{"compound": "antiparallel (AP) bilayer HfS₂ at 50% of the sliding displacement from AbC/AcB to AbC/BaC", "system": "out-of-plane pressure of 1 GPa, stacking labeled bottom to top, anions in uppercase", "method": "rev-vdW-DF2", "remark": "not checked against measurements; sensitive to the choice of valence shells", "relative energy (enthalpy) vs. AbC AcB stacking [meV per unit cell]": 17.25, "spacing of the atomic planes bounding the van der Waals gap [Å]": 2.971}
{"compound": "antiparallel bilayer of ZrSe2 with its upper layer shifted 5/12 of the cell's long diagonal from AbC CbA stacking", "system": "under a vertical pressure of 4 GPa, sites lettered from the bottom, anions in capitals, AbC AcB is at 1/3", "method": "r2SCAN+rVV10", "remark": "not checked against measurements", "relative energy (enthalpy) vs. AbC AcB stacking [meV per unit cell]": 20.53, "spacing of the atomic planes bounding the van der Waals gap [Å]": 2.819, "potential step (top vacuum minus bottom vacuum) [mV]": 57.5}
{"compound": "AbC CbA-stacked bilayer HfSe₂ with antiparallel layer orientation", "system": "out-of-plane pressure of 1 GPa, stacking labeled bottom to top, anions in uppercase", "method": "optB86b-vdW", "remark": "not checked against measurements; sensitive to the choice of valence shells", "relative energy (enthalpy) vs. AbC AcB stacking [meV per unit cell]": 105.05, "spacing of the atomic planes bounding the van der Waals gap [Å]": 3.467}
{"compound": "antiparallel (AP) bilayer SnSe₂ at 50% of the sliding displacement from AbC/AcB to AbC/BaC", "system": "out-of-plane pressure of 1 GPa, stacking labeled bottom to top, anions in uppercase", "method": "r2SCAN+rVV10", "remark": "not checked against measurements", "relative energy (enthalpy) vs. AbC AcB stacking [meV per unit cell]": 30.59, "spacing of the atomic planes bounding the van der Waals gap [Å]": 3.064}